First-principles data

Cu in Fm-3m, #225, Zn_Cu-C_i pair, periodic simulation cell of 108 sites; r2SCAN (remark: not checked against measurements); binding energy E$_{b}$ in the most energetically favorable arrangement identified (positive values indicate attraction): 0.006 eV